First-principles data

formula & symmetry & system & method & electronic density of states near the Fermi level (within about 0.4 eV) [states/eV per atom] \\
\hline
Y2PdAu3Ga4 & P-4m2 & neutral Au-on-Y antisite, 30-atom cell & PBEsol & 0.435 \\